DFT results

According to r2SCAN+rVV10, monoclinic Zn$_2$PdCl$_6$ (C2/c) has a shortest Zn–Cl bond length of 2.25 Å and a shortest Pd–Cl bond length of 2.30 Å. According to DFT (r2SCAN), tetragonal SrAu$_9$Zn$_2$ (I4$_1$/amd) has a nearest-neighbour Au–Au distance of 2.71 Å, a shortest Au–Zn bond length of 2.72 Å and a shortest Sr–Au bond length of 3.44 Å. At the r2SCAN+U level, monoclinic Ni$_3$Cr(PO$_4$)$_4$ (Pm) shows a shortest P–O bond length of 1.50 Å, a shortest Cr–O bond length of 1.90 Å and a shortest Ni–O bond length of 1.90 Å. According to r2SCAN+U, Ra2FeTaO6 (Fm-3m) has a shortest Ta–O bond length of 2.01 Å, a shortest Fe–O bond length of 2.10 Å and a shortest Ra–O bond length of 2.91 Å.